dielectric-dependent r²SCAN hybrid on r²SCAN geometries gives interstitial Be at the Sb core of the 30° Shockley partial in gallium antimonide (No. 216) (Burgers vector 1/6⟨112⟩, line along ⟨110⟩, glide plane (111), core structure: glide set, with its core atoms paired along the line, one defect per 17.3 Å of line) (remark: the same calculation in r2SCAN missed its lab check in Si; an electronic state is unsure) a defect–dislocation binding energy for q = 0, positive for attraction of 0.90 eV. HSE06 (relaxed in HSE06) gives molecular O2 trapped interstitially in an amorphous In/Ga/Zn oxide, In:Ga:Zn = 3:2:1 (averaged over void-adjacent sites) (remark: a learned potential made the glass; not checked against measurements; it may sooner change its charge at most sites; a lower hop is often missed; one hop doesn't show how mobile it is; the sites that gave a value needn't be typical) a minimum energy barrier for one O2 hop to another site at charge 0 of 1.91 eV. r²SCAN ΔSCF on r²SCAN+rVV10 geometries gives a C atom (in C2H6In; bonded to 3 H and In; one of 2 alike) of the adsorbed product of the step N-H* + InMe3 → N-InMe2* + CH4 on Si(100)-2×1 surface saturated with H–Si–Si–NH2 dimers, all oriented the same way within a row (adsorbed at an areal density of 0.85/nm²) (remark: not checked against measurements; the product may have lower forms) a C 1s XPS chemical shift vs. gas-phase In(CH3)3 (C bonded to 3 H and In) of -1.41 eV, an initial-state contribution to the C 1s core-level binding-energy shift relative to C bonded to 3 H and In in gaseous InMe3 of -0.21 eV and a ΔBE_FS(C 1s) vs. C bonded to 3 H and In in gas-phase In(CH3)3 of -1.20 eV. PBEsol on HSE06 geometries predicts that the H–vacancy complex (H(i)–V(Al)) in θ-alumina (No. 12) (charge +1, spin 3/2, on the Al site with 4 O at a mean 1.77 Å, about Cs symmetry, nucleus: Al with 6 O at 1.85 to 2.01 Å, 1.91 Å from the atom with the most spin, mean of 2 alike) has a ²⁷Al CQ of 3.29 MHz and an integrated spin magnetization in the atom's Voronoi volume of -0.005 electrons. PBEsol gives the band of the Co-C stretch of C bonded to Co, O and three Ru (one mode per cell) at the reacting site after the step CoCp(CO)2 → Co(C5H5)(CO)* + CO* on pristine Ru(0001) (cell area 1.0 nm²) (remark: the product may have lower forms) an average length of the bonds undergoing the stretching vibration of 1.798 Å. RPBE//rev-vdW-DF2 predicts that CHNH2 on Al-terminated Ni2Al3(10-11) (remark: the same calculation in rev-vdW-DF2 missed its lab check) has a formation energy E_f with respect to gaseous CH4, NH3 and H2 of 1.12 eV. ωB97M-V//ωB97X-D3(BJ) predicts that gaseous Zr(NMe2)2(SMe) (name: bis(dimethylamido)(methanethiolato)zirconium) (remark: not checked against measurements) has an adiabatic ionization energy (AIE) of 5.54 eV. DD-RSH-CAM predicts that a Sn dopant on a Ti site (Sn(Ti)) in anatase (titanium dioxide) (remark: a further charge may be stable) has a maximum stable charge state of 1 e.